{"compound": "In₅P₂As₂Sb", "space_group": "R3m, #160", "method": "GFN1-xTB (tight binding)", "remark": "without LO-TO splitting", "maximum zone-center phonon frequency (no LO-TO splitting) [cm-1]": 336}